pair of neutral Kr and Os atoms in vacuum, lowest of the calculated electronic states | scalar-relativistic r2SCAN | energy of the next electron configuration found above the lowest (1.5 Å apart) 0.49 eV | energy of the next electron configuration found above the lowest (1.6 Å apart) 0.06 eV | energy of the next electron configuration found above the lowest (1.8 Å apart) 0.01 eV | energy of the next electron configuration found above the lowest (2 Å apart) 0.01 eV | energy of the next electron configuration found above the lowest (2.2 Å apart) 0.24 eV | energy of the next electron configuration found above the lowest (2.4 Å apart) 0.20 eV